Simulation summary

Al8SbAs7 (F-43m)
functional: r2SCAN meta-GGA
powder SHG coefficient: 25.5 pm/V
max. d_SHG (all polarizations parallel): 34.8 pm/V
refr. index: 2.921
Miller's delta: 0.060 pm/V

calcium gallium oxide (CaGa4O7) (No. 31)
functional: r2SCAN meta-GGA
high-frequency edge of the phonon DOS: 803 cm⁻¹
maximum ωLO(Γ): 803 cm⁻¹
mean phonon frequency: 368 cm⁻¹
Debye temperature from the first moment of the phonon density of states: 705 K
maximum phonon gap width Δω_max: 86 cm⁻¹
zero-point energy: 68.4 meV atom⁻¹